Simulation summary

Q: What does HSE06 on r2SCAN geometries give for an In atom (bonded to 6 O; 3.51 Å from the defect) at an O vacancy holding one H (charge -1; as H on metal; the missing O was bonded to 2 In and 1 Zn; nearest metals In at 2.0 Å, In at 2.1 Å, Zn at 2.7 Å, Zn at 3.5 Å and In at 3.6 Å) in low-density amorphous structure of InGaZnO₄ at 5.53 grams per cubic centimetre (remark: such values missed their lab check, which had only other elements; a learned potential made the glass; it may ionize in a larger cell; metals trap two of the electrons, and in HSE06 such forms are almost never as stable as charge +1)?
A: The C_Q (e²qQ/h) of ¹¹⁵In is -162 MHz.